When a Ca4PdAu2Ag(11-20) slab (R-3m) (12.6 Å thick) is calculated with DFT-PBEsol, the electronic density of states near the Fermi level (within about 0.2 eV) is 0.650 states/eV per atom.
We ran DFT (LDA) on the (100) surface of Zr2PtNi2 (P4/mbm) (10.3 Å film) and found that its electronic density of states near the Fermi level (within about 0.2 eV) is 0.763 states/eV per atom.
When an In3PAs2(10-10) slab (P-3m1) (10.2 Å thick) is calculated with hybrid DFT (HSE06) (remark: doubtful), the electronic density of states near the Fermi level (within about 0.2 eV) is 0.403 states/eV per atom.
We ran hybrid DFT (HSE06) on Mg6AuGa (I4/mmm) and found that its electronic density of states near the Fermi level (within about 0.2 eV) is 0.294 states/eV per atom.
When an Ag2CuIn4(001) slab (C2/m) (10.8 Å thick) is calculated with DFT (LDA) (remark: doubtful), the electronic density of states near the Fermi level (within about 0.2 eV) is 0.429 states/eV per atom.
When a Ta2RuAl3(10-10) slab (P6_3/mmc) (13.3 Å thick) is calculated with r2SCAN+SOC, the electronic density of states near the Fermi level (within about 0.2 eV) is 0.587 states/eV per atom.
When HfZrAs2S2 (Imm2) is calculated with DFT-PBEsol, the electronic density of states near the Fermi level (within about 0.2 eV) is 0.169 states/eV per atom, the modulus of rigidity (Hill average) is 74.74 GPa, the Young's modulus E in the Hill approximation is 183.9 GPa, the ν (Hill average) is 0.230, the polycrystalline P-wave velocity is 5.420 km s⁻¹ and the transverse acoustic velocity vT in polycrystalline form is 3.209 km s⁻¹.
We ran DFT-PBEsol on Ca2Cu2Ga (Immm) and found that its electronic density of states near the Fermi level (within about 0.2 eV) is 0.496 states/eV per atom.
We ran HISS on a Zr2CoGe(100) slab (P2_1/m) (10.1 Å thick) and found that its electronic density of states near the Fermi level (within about 0.2 eV) is 0.475 states/eV per atom.
When a Ru3Ir2Co(10-10) slab (P-3m1) (6.9 Å thick) is calculated with DFT-PBEsol, the electronic density of states near the Fermi level (within about 0.2 eV) is 1.360 states/eV per atom, the spin polarisation of the electronic states near the Fermi level is -1.83 % and the max. atomic spin moment ms is 1.403 μB.
When the (110) surface of CaYPt2 (P4/mmm) (4.9 Å film) is calculated with r2SCAN+SOC, the electronic density of states near the Fermi level (within about 0.2 eV) is 0.456 states/eV per atom.
We ran DFT (r2SCAN) on the (010) surface of Ni3AgSn2Sb (Cm) (4.1 Å film) and found that its electronic density of states near the Fermi level (within about 0.2 eV) is 0.685 states/eV per atom.
When a VGeSb(100) slab (P4/nmm) (3.6 Å thick) is calculated with DFT (LDA), the electronic density of states near the Fermi level (within about 0.2 eV) is 0.631 states/eV per atom, the spin polarisation of the electronic states near the Fermi level is 34.01 % and the max. atomic spin moment ms is 2.097 μB.
We ran DFT (r2SCAN) on MgLa2Zn (P4/mmm) and found that its electronic density of states near the Fermi level (within about 0.2 eV) is 0.883 states/eV per atom and its average Fermi velocity is 3.194 10⁵ m/s.
When a ZrAuCu(100) slab (I4mm) (8.5 Å thick) is calculated with r2SCAN+SOC, the electronic density of states near the Fermi level (within about 0.2 eV) is 0.636 states/eV per atom.
When a La3GeS2(11-20) slab (P-3m1) (4.2 Å thick) is calculated with r2SCAN+SOC (remark: doubtful), the electronic density of states near the Fermi level (within about 0.2 eV) is 0.470 states/eV per atom.
We ran PBEsol+SOC on an YbCr2Si2(100) slab (I4/mmm) (5.6 Å thick) (remark: doubtful; 4f moments left out) and found that its electronic density of states near the Fermi level (within about 0.2 eV) is 0.709 states/eV per atom, its max. atomic spin moment ms is 2.300 μB and its largest absolute orbital contribution to an atom's magnetic moment is 0.022 μB.
When a ThNiSi(110) slab (I4_1md) (5.7 Å thick) is calculated with r2SCAN+rVV10, the electronic density of states near the Fermi level (within about 0.2 eV) is 0.859 states/eV per atom.
We ran MS-PBEl on an YbPb(101) slab (P4/mmm) (8.3 Å thick) (remark: doubtful) and found that its electronic density of states near the Fermi level (within about 0.2 eV) is 0.393 states/eV per atom.
When the (11-20) surface of Mo2CoNi2Si4 (P-3m1) (3.8 Å film) is calculated with DFT-PBEsol, the electronic density of states near the Fermi level (within about 0.2 eV) is 0.947 states/eV per atom.
When a CaMg5Ag2(010) slab (Immm) (13.0 Å thick) is calculated with DFT (r2SCAN), the electronic density of states near the Fermi level (within about 0.2 eV) is 0.534 states/eV per atom.
We ran rev-vdW-DF2 on the (110) surface of Mg3Au4Zn (P4/mmm) (11.5 Å film) (remark: doubtful) and found that its electronic density of states near the Fermi level (within about 0.2 eV) is 0.349 states/eV per atom.
We ran DFT (r2SCAN) on a TiMoCu(100) slab (P4/nmm) (6.2 Å thick) and found that its electronic density of states near the Fermi level (within about 0.2 eV) is 1.058 states/eV per atom.
When a (110) film of Nb4VC5 (about 9 Å thick ({321} on the underlying cubic axes)) is calculated with DFT (r2SCAN), the electronic density of states near the Fermi level (within about 0.2 eV) is 0.404 states/eV per atom.